DFT (r2SCAN) gives NbTlSe2 (space group No. 187) an average volume per atom of 23.1 A^3/atom.